wurtzite AlN alloyed with B at 4.17% of the cation sites, (0001)-oriented film at 0% biaxial strain, single Al₄₆B₂N₄₈ special quasirandom structure by r2SCAN (remark: the same calculation in r2SCAN+rVV10 missed its lab check) => basal-plane high-frequency permittivity ε∞,11, 3 ∥ c 4.22, optical dielectric constant along the c-axis 4.40
wurtzite AlN with Si on 6.25% of the cation sites and compensating vacancies on 2.08% of the cation sites, (0001) film at +1% biaxial strain, one quasi-random Al44Si3N48 cell by LDA (remark: the same calculation in r2SCAN+rVV10 missed its lab check) => basal-plane high-frequency permittivity ε∞,11, 3 ∥ c 4.50, optical dielectric constant along the c-axis 4.69
wurtzite AlN with Ca on 8.33% of the cation sites and Si on 8.33% of the cation sites, (0001) film at +2% biaxial strain, one quasi-random Al40Ca4Si4N48 cell by LDA (remark: the same calculation in r2SCAN+rVV10 missed its lab check) => basal-plane high-frequency permittivity ε∞,11, 3 ∥ c 4.70, optical dielectric constant along the c-axis 4.86
wurtzite GaN alloyed with Sc at 8.33% of the cation sites, (0001)-oriented film at +2% biaxial strain, single Ga₄₄Sc₄N₄₈ special quasirandom structure by LDA (remark: the same calculation in r2SCAN+rVV10 missed its lab check) => basal-plane high-frequency permittivity ε∞,11, 3 ∥ c 5.95, optical dielectric constant along the c-axis 6.02
wurtzite Al0.67Sc0.33N with Si on 4.17% of the cation sites and C on 4.17% of the anion sites, stress-free, one quasi-random Al30Sc16Si2C2N46 cell by r2SCAN+rVV10 (remark: this method missed its lab check) => basal-plane high-frequency permittivity ε∞,11, 3 ∥ c 5.11, optical dielectric constant along the c-axis 5.40
wurtzite ZnO with Mg on 50% of the cation sites, (0001) film at -3% biaxial strain, one quasi-random Zn24Mg24O48 cell by r2SCAN (remark: the same calculation in r2SCAN+rVV10 missed its lab check) => basal-plane high-frequency permittivity ε∞,11, 3 ∥ c 3.36, optical dielectric constant along the c-axis 3.48
wurtzite GaN alloyed with La at 8.33% of the cation sites, (0001)-oriented film at +1% biaxial strain, single Ga₄₄La₄N₄₈ special quasirandom structure by PBEsol (remark: the same calculation in r2SCAN+rVV10 missed its lab check) => basal-plane high-frequency permittivity ε∞,11, 3 ∥ c 6.45, optical dielectric constant along the c-axis 6.53
wurtzite Al₀.₇₅Sc₀.₂₅N alloyed with Ga at 8.33% of the cation sites, (0001)-oriented film at +3% biaxial strain, single Al₃₂Sc₁₂Ga₄N₄₈ special quasirandom structure by PBEsol (remark: the same calculation in r2SCAN+rVV10 missed its lab check) => basal-plane high-frequency permittivity ε∞,11, 3 ∥ c 5.39, optical dielectric constant along the c-axis 5.72
wurtzite Al0.67Sc0.33N with Zn on 4.17% of the cation sites and Si on 4.17% of the cation sites, stress-free, one quasi-random Al28Sc16Si2Zn2N48 cell by LDA (remark: the same calculation in r2SCAN+rVV10 missed its lab check) => basal-plane high-frequency permittivity ε∞,11, 3 ∥ c 5.45, optical dielectric constant along the c-axis 5.76
wz-AlN with Sc on 33.3% of all cation sites, ordered into alternate cation layers along c, unstrained Al₃₂Sc₁₆N₄₈ supercell by r2SCAN (remark: the same calculation in r2SCAN+rVV10 missed its lab check) => basal-plane high-frequency permittivity ε∞,11, 3 ∥ c 5.02, optical dielectric constant along the c-axis 5.08
(In, La)-codoped w-AlN with In on 8.33% and La on 8.33% of cation sites, fully relaxed Al₄₀In₄La₄N₄₈ supercell, one special quasi-random structure by r2SCAN (remark: the same calculation in r2SCAN+rVV10 missed its lab check) => basal-plane high-frequency permittivity ε∞,11, 3 ∥ c 4.88, optical dielectric constant along the c-axis 5.00
wurtzite GaN with Zr on 18.8% of the cation sites and compensating vacancies on 6.25% of the cation sites, stress-free, one quasi-random Ga36Zr9N48 cell by r2SCAN+rVV10 (remark: this method missed its lab check) => basal-plane high-frequency permittivity ε∞,11, 3 ∥ c 5.86, optical dielectric constant along the c-axis 6.03
wurtzite GaN alloyed with B at 16.7% of the cation sites, (0001)-oriented film at 0% biaxial strain, single Ga₄₀B₈N₄₈ special quasirandom structure by LDA (remark: the same calculation in r2SCAN+rVV10 missed its lab check) => basal-plane high-frequency permittivity ε∞,11, 3 ∥ c 5.60, optical dielectric constant along the c-axis 5.82
wurtzite GaN with Ge on 18.8% of the cation sites and compensating vacancies on 6.25% of the cation sites, stress-free, one quasi-random Ga36Ge9N48 cell by HSE06 (remark: the same calculation in r2SCAN+rVV10 missed its lab check) => basal-plane high-frequency permittivity ε∞,11, 3 ∥ c 5.03, optical dielectric constant along the c-axis 5.14
wurtzite ZnO with Mg on 41.7% of the cation sites, stress-free, one quasi-random Zn28Mg20O48 cell by PBEsol (remark: the same calculation in r2SCAN+rVV10 missed its lab check) => basal-plane high-frequency permittivity ε∞,11, 3 ∥ c 3.92, optical dielectric constant along the c-axis 4.00
wz-AlN, film orientation (0001), biaxial strain ε = +1% by LDA (remark: the same calculation in r2SCAN+rVV10 missed its lab check) => basal-plane high-frequency permittivity ε∞,11, 3 ∥ c 4.47, optical dielectric constant along the c-axis 4.68
wurtzite GaN alloyed with Lu at 16.7% of the cation sites, fully relaxed Ga₄₀Lu₈N₄₈ supercell, one special quasi-random structure by LDA (remark: the same calculation in r2SCAN+rVV10 missed its lab check) => basal-plane high-frequency permittivity ε∞,11, 3 ∥ c 5.99, optical dielectric constant along the c-axis 6.14
wurtzite AlN with In on 8.33% of the cation sites, (0001) film at 0% biaxial strain, one quasi-random Al44In4N48 cell by PBEsol (remark: the same calculation in r2SCAN+rVV10 missed its lab check) => basal-plane high-frequency permittivity ε∞,11, 3 ∥ c 4.76, optical dielectric constant along the c-axis 4.99
wurtzite AlN with Sc on 16.7% of the cation sites, with the dopants confined to every second basal plane, stress-free, Al40Sc8N48 cell by HSE06 (remark: the same calculation in r2SCAN+rVV10 missed its lab check) => basal-plane high-frequency permittivity ε∞,11, 3 ∥ c 4.47, optical dielectric constant along the c-axis 4.61
(Ca, Ti)-codoped w-AlN with Ca on 4.17% and Ti on 4.17% of cation sites, fully relaxed Al₄₄Ca₂Ti₂N₄₈ supercell, one special quasi-random structure by r2SCAN (remark: the same calculation in r2SCAN+rVV10 missed its lab check) => basal-plane high-frequency permittivity ε∞,11, 3 ∥ c 4.42, optical dielectric constant along the c-axis 4.63
wz-ZnO, σ = 0 by HSE06 (remark: the same calculation in r2SCAN+rVV10 missed its lab check) => basal-plane high-frequency permittivity ε∞,11, 3 ∥ c 3.72, optical dielectric constant along the c-axis 3.78
(Mg, Ti)-codoped w-AlN with Mg on 8.33% and Ti on 8.33% of cation sites, (0001)-oriented film at +3% biaxial strain, single Al₄₀Mg₄Ti₄N₄₈ special quasirandom structure by PBEsol (remark: the same calculation in r2SCAN+rVV10 missed its lab check) => basal-plane high-frequency permittivity ε∞,11, 3 ∥ c 5.09, optical dielectric constant along the c-axis 5.49
(Ca, Zr)-codoped w-Al₀.₇₅Sc₀.₂₅N with Ca on 2.08% and Zr on 2.08% of cation sites, fully relaxed Al₃₄Sc₁₂ZrCaN₄₈ supercell, one special quasi-random structure by r2SCAN (remark: the same calculation in r2SCAN+rVV10 missed its lab check) => basal-plane high-frequency permittivity ε∞,11, 3 ∥ c 4.88, optical dielectric constant along the c-axis 5.09
wurtzite Al₀.₆₇Sc₀.₃₃N:Be (18.8% of cation sites) with compensating N vacancies (6.25% of N sites), fully relaxed Al₂₃Sc₁₆Be₉N₄₅ supercell, one special quasi-random structure by r2SCAN+rVV10 (remark: this method missed its lab check) => basal-plane high-frequency permittivity ε∞,11, 3 ∥ c 5.00, optical dielectric constant along the c-axis 5.26
wurtzite AlN alloyed with La at 16.7% of the cation sites, (0001)-oriented film at +3% biaxial strain, single Al₄₀La₈N₄₈ special quasirandom structure by r2SCAN (remark: the same calculation in r2SCAN+rVV10 missed its lab check) => basal-plane high-frequency permittivity ε∞,11, 3 ∥ c 5.15, optical dielectric constant along the c-axis 5.20
wurtzite GaN with Sc on 25% of the cation sites, with the dopants filling adjacent basal planes in turn, stress-free, Ga36Sc12N48 cell by r2SCAN+rVV10 (remark: this method missed its lab check) => basal-plane high-frequency permittivity ε∞,11, 3 ∥ c 5.80, optical dielectric constant along the c-axis 5.73
wurtzite ZnO with Mg on 66.7% of the cation sites, (0001) film at +1% biaxial strain, one quasi-random Mg32Zn16O48 cell by r2SCAN (remark: the same calculation in r2SCAN+rVV10 missed its lab check) => basal-plane high-frequency permittivity ε∞,11, 3 ∥ c 3.17, optical dielectric constant along the c-axis 3.24
wurtzite AlN with Be on 25% of the cation sites and Si on 25% of the cation sites, stress-free, one quasi-random Al24Be12Si12N48 cell by HSE06 (remark: the same calculation in r2SCAN+rVV10 missed its lab check) => basal-plane high-frequency permittivity ε∞,11, 3 ∥ c 4.24, optical dielectric constant along the c-axis 4.40
wurtzite GaN with Sc on 33.3% of the cation sites, (0001) film at 0% biaxial strain, one quasi-random Ga32Sc16N48 cell by LDA (remark: the same calculation in r2SCAN+rVV10 missed its lab check) => basal-plane high-frequency permittivity ε∞,11, 3 ∥ c 6.15, optical dielectric constant along the c-axis 6.36
wurtzite GaN with B on 12.5% of the cation sites, stress-free, one quasi-random Ga42B6N48 cell by LDA (remark: the same calculation in r2SCAN+rVV10 missed its lab check) => basal-plane high-frequency permittivity ε∞,11, 3 ∥ c 5.62, optical dielectric constant along the c-axis 5.82
wurtzite AlN with Y on 8.33% of the cation sites, (0001) film at +1% biaxial strain, one quasi-random Al44Y4N48 cell by PBEsol (remark: the same calculation in r2SCAN+rVV10 missed its lab check) => basal-plane high-frequency permittivity ε∞,11, 3 ∥ c 4.87, optical dielectric constant along the c-axis 5.07
wurtzite Zn₀.₆₇Mg₀.₃₃O:Na (4.17% of cation sites) with compensating O vacancies (2.08% of O sites), fully relaxed Zn₃₀Mg₁₆Na₂O₄₇ supercell, one special quasi-random structure by r2SCAN+rVV10 (remark: this method missed its lab check) => basal-plane high-frequency permittivity ε∞,11, 3 ∥ c 3.61, optical dielectric constant along the c-axis 3.68